Compound & Space group & Case & Functional & Remark & Result \\
\hline
Nb5Te4 & I4/m & r2SCAN structure & DFT-HSE06 & - & a-axis ρ₀λ figure of merit in the constant-mean-free-path approximation 30.6 ×10⁻¹⁶ Ω m²; product of bulk resistivity and electron mean free path for current along c, with constant mean free path 16.4 ×10⁻¹⁶ Ω m²; ρ·λ (constant-MFP model, with ρ taken as 3/Tr σ) 23.8 ×10⁻¹⁶ Ω m² \\
OH-terminated amorphous Al$_2$O$_3$ (7.2 OH nm⁻²) & - & reaction Mo(NMe2)4 → Mo(NMe2)3* + NMe2* (with one of the surface's OH pulled off it and onto the Mo in the product's settled form, so that the unit has no bond to the surface; Mo(NMe2)4 = tetrakis(dimethylamido)molybdenum), 1.11 nm² cell & rev-vdW-DF2//r2SCAN+rVV10 & r2SCAN+rVV10 missed its lab check on barriers; a higher saddle may lie on the way; a lower, reacted state exists; a structure isn't fully relaxed; crowded by its periodic images; one patch of a glass that a learned potential made; other bonds change too; the slab has a lower form & reaction barrier from the adsorbed state 1.39 eV \\
decomposition of adsorbed Mo((CH$_3$)$_3$CNH)(NH$_3$) to adsorbed Mo(NH$_3$) and (CH$_3$)$_3$CNH on the (001) surface of β-Mo$_2$N terminated by molybdenum and nitrogen & - & - & RPBE//rev-vdW-DF2 & this method puts whole depositions too far uphill & ΔE$_{rxn}$ (species adsorbed separately) 0.46 eV \\
the aqueous reaction H2O + InCl2(PH2)(H2O) → PH3 + InCl2(OH)(H2O) & - & undissociated molecules at 1 mol/L in pure water, no explicit solvent & LC-ωPBE-D3(BJ)/SMD//B3LYP-D4 & checked against only a few measurements & Gibbs free energy of reaction at 25 °C 28.6 kJ/mol \\
aqueous reaction between HCl and Ge(OH)$_3$-F that breaks the Ge–F bond & - & 3 further explicit waters, etchant at 1 mol/L, its parts already together, associative path & PBE0-D3(BJ)/SMD//B3LYP-D4 & this method missed its lab check & Gibbs free energy of the reactant complex relative to the separated reactants at 25 °C 10.1 kJ/mol; Gibbs free energy of the first transition state (Ge-Cl bond formation) relative to the separated reactants at 25 °C 17.0 kJ/mol; relative Gibbs energy of the intermediate adduct (25 °C, separated reactants taken as zero) 6.6 kJ/mol; ΔG$_{TS2}$ (Ge-F breaking + H transfer, T = 25 °C, relative to the free reactants) 30.1 kJ/mol; free energy of the product complex with respect to the isolated reactants at 25 °C 6.9 kJ/mol \\
gas-phase reaction Ru(C6H6)(chd) → Ru(C6H6) + chd & - & chd: 1,3-cyclohexadiene & a collision-limit estimate on ωB97M-V//PBE0-D3(BJ) & not checked against measurements; unsure, as CCSD(T) disagrees & log10 of an upper bound on the high-pressure rate constant in s⁻¹ at 200 °C -16.3; log10 of an upper bound on the high-pressure rate constant in s⁻¹ at 300 °C -9.9; log10 of an upper bound on the high-pressure rate constant in s⁻¹ at 400 °C -5.5 \\
the gas-phase reaction SiMe2(OMe)2 + HF → SiMe2F(OMe) + MeOH & - & - & transition-state theory on PBE0-D3(BJ) & not checked against measurements; the barrier from the reactants' complex may be much higher & log10 of the pseudo-first-order rate coefficient (s⁻¹) at 200 °C under 100 Pa of the co-reactant -3.8; log10 of the pseudo-first-order rate coefficient (s⁻¹) at 300 °C under 100 Pa of the co-reactant -2.7; log10 of the pseudo-first-order rate coefficient (s⁻¹) at 400 °C under 100 Pa of the co-reactant -1.9 \\
one Sc atom on freestanding single-layer h-BN with an isolated N monovacancy & - & - & RPBE on r2SCAN+rVV10 geometries & not checked against measurements; a trap on the path costs more to leave & crossing barrier from the upper face to the lower face, with the landed adatom as initial state 2.81 eV; activation energy for passing through the sheet from below, starting from the landing site 2.82 eV \\
gaseous Mo(OH)3⁺ & - & triplet, cation of: trihydroxomolybdenum & ωB97M-V//ωB97X-D3(BJ) & a ground state's spin is unsure & electronic energy difference (singlet minus triplet) 0.06 eV \\
ferroelectric t-BaTiO$_3$(001) (P4mm) between (001)-oriented aluminum plates with no voltage across them & - & 17 cation planes thick, ending in BaO, fcc Al strained to fit the film, abrupt single-domain model & r2SCAN+rVV10 & not checked against measurements & lower principal misfit strain in the electrode fitted to the film (+ tensile, − compressive) -0.5 %; maximum principal strain of the electrode matched to the film (tensile positive) -0.5 % \\
gas-phase reaction Mg(OAc)2 → Mg(OAc) + OAc & - & - & r2SCAN-D4//PBE0-D3(BJ) & not checked against measurements & enthalpy of bond dissociation at 298 K 501.7 kJ/mol \\
the aqueous cleavage of the Ga-N bond of Ga(OH)2(H2O)-NHGa(OH)2(H2O) (a cluster model of GaN) by HF2⁻ & - & 3 further explicit waters, etchant at 1 mol/L, a path on which the metal first binds the new group & ωB97M-V/SMD//B3LYP-D4 & this method missed its lab check; the change with temperature is unreliable; the metal has fewer neighbors than in many solids, so may react far more easily than its film; the metal may hold too few waters; ωB97M-V's barriers on metals are below measured ones; forms with a further bridge, which can be much lower, were left out & maximum Gibbs energy rise from the reactants or any minimum to a later transition state at 80 °C 63.2 kJ/mol; base-10 logarithm of the per-bond Eyring rate in s⁻¹ at 80 °C and an etchant concentration of 1 mol L⁻¹ 3.5 \\
Zr$_5$Sb$_3$As & P6$_3$/mcm & r2SCAN structure & HSE06 + Boltzmann transport with a constant mean free path & the same calculation in r2SCAN missed its lab check & Hall carrier density at 295 K from the absolute value of the average Hall coefficient 2.96 ×10²² cm⁻³; Hall mobility at 295 K divided by the mean free path in nm 1.17 cm²/(V s) \\
intermetallic ZrCuGa & P6$_3$/mmc & r2SCAN structure & DFT-HSE06 & the lattice has imaginary phonons at 295 K in one or more functionals & a-axis ρ₀λ figure of merit in the constant-mean-free-path approximation 13.4 ×10⁻¹⁶ Ω m²; product of bulk resistivity and electron mean free path for current along c, with constant mean free path 10.4 ×10⁻¹⁶ Ω m²; ρ·λ (constant-MFP model, with ρ taken as 3/Tr σ) 12.2 ×10⁻¹⁶ Ω m² \\
gas-phase dissociation Al(OAc)2⁻ (rearranged) → Al(OAc) + OAc⁻ & - & - & ωB97M-V//ωB97X-D3(BJ) & not checked against measurements & dissociation energy D_0 1.82 eV \\
wurtzite Al$_{0.83}$Sc$_{0.17}$N with charge-compensating vacancies on 2.08% of cation sites and 2.08% of N sites & - & stress-free, one quasi-random Al39Sc8N47 cell, uniform polarization reversal through the layered hexagonal structure & DFT (LDA) & the same calculation in r2SCAN+rVV10 missed its lab check; real films switch at far lower fields & forward-switching intrinsic E$_c$, from the steepest gradient of the energy–polarization path 12.2 MV/cm; intrinsic coercive field from the maximum slope of the switching path, backward 14.3 MV/cm \\
hydrogen-containing amorphous carbon (36 at.% H, cell formula C$_{96}$H$_{54}$) & - & one HF molecule, at one cell's lowest site, centred 2.75 Å from the nearest atom of the undisturbed glass, closest contact H to C 2.04 Å & PBE0-D3(BJ) on r2SCAN+rVV10 geometries & not checked against measurements; the glass is a bond-switching model & dissolution energy (referenced to the free gas, negative if favorable) -0.50 eV \\
atomic B on the stepped Mo(321) surface & - & 1.8 B atoms/nm², most stable site & rev-vdW-DF2 & - & largest atomic displacement in the host lattice 0.14 Å; deformation energy E$_{def}$ of the host lattice 0.20 eV \\
amorphous Si$_3$N$_4$ surface with 4.3 NH$_2$ nm⁻² and 4.3 NH nm⁻² & - & (benzene)(1,3-cyclohexadiene)ruthenium adsorbed on a full inhibitor layer of acetylacetone (enol) (bound by Hacac + NH2* → C5H7O2* + NH3; 3.4 per nm²), 1.16 nm² cell & HSE06-D3(BJ)//r2SCAN+rVV10 & not checked against measurements; one patch of a glass that a learned potential made; the slab has a lower form & molecular adsorption energy (negative if bound) -0.65 eV \\
free-standing (112) slab of tetragonal (P42/nmc) Hf$_{0.5}$Zr$_{0.5}$O$_2$ with 8 cation layers & - & indexed on a 3.6 × 3.6 × 5.2 Å cell, Hf and Zr in alternate planes, at -3% biaxial strain, bare & r2SCAN+rVV10 & not checked against measurements & in-plane normal stress of the equally strained bulk along the 4.91 Å lattice vector (positive in tension) -15.61 GPa; σ$_{22}$ for bulk material strained to match the film (axis 2 in-plane and perpendicular to the 4.91 Å cell edge, tension positive) -5.50 GPa; in-plane shear stress along the 4.91 Å cell axis (absolute value, bulk reference at the same strain) 0.02 GPa \\
indium gallium zinc oxide & R3m & substitutional tin impurity at the zinc site, ordered model, charge +2, no free-carrier scattering, averaged over directions & HSE06 (partly with r2SCAN force constants) + T-matrix and Boltzmann transport & the same calculation in r2SCAN missed its lab check on dopants that give free carriers; the defect's scattering is probably a little low; the real, disordered material conducts heat much less well & κ$_{ph}$ (T = 300 K, n$_{def}$ = 1 × 10¹⁷ cm⁻³) 25.4 W m-1 K-1; phononic thermal conductivity at 300 K with 1 × 10¹⁸ defects per cubic centimeter 25.4 W m-1 K-1; k$_L$ (300 K, defect conc. 1e19 cm⁻³) 24.9 W m-1 K-1; lattice thermal conductivity at 300 K for a defect concentration of 1 × 10²⁰ cm⁻³ 22.0 W m-1 K-1; lattice thermal conductivity at 300 K for a defect concentration of 1 × 10²¹ cm⁻³ 13.9 W m-1 K-1 \\
α-quartz SiO2(0001) with 9.7 geminal silanols per nm² & - & band of the O-H stretch of hydrogen-bonded OH bonded to Si (the lower in wavenumber of 2 such; 7 modes per cell), 1.4 nm² cell & rev-vdW-DF2 & such values missed their lab check in r2SCAN+rVV10 & harmonic vibrational frequency (intensity-weighted average) 3240 1/cm \\
Sm-substituted polar orthorhombic Hf$_{0.5}$Zr$_{0.5}$O$_2$ with Sm on 12.5% of cation sites and 3.12% of the O sites vacant to compensate it & - & stress-free, one quasi-random Hf14Zr14Sm4O62 cell, single domain, axis 1 the long one and 3 along the polarization as counted from fluorite & DFT (LDA) & not checked against measurements; the polar phase is strongly distorted; functionals disagree widely & stress-form piezoelectric constant (e33) 0.92 C/m² \\
magnesium impurity at the Σ5 (210)[001] symmetric tilt boundary in fcc iridium & - & substituting for Ir, 6.05 solute atoms per nm² & PBEsol + spin-orbit coupling + Landauer transport & the same calculation in r2SCAN missed its lab check on pure metals' clean boundaries; may not be converged & solute contribution to the specific grain boundary resistance 0.489 fΩ m²; areal resistance 0.985 fΩ m²; mean electron reflection probability 65.8 %; G/A (Landauer) 0.6684 ×10¹⁵ S/m² \\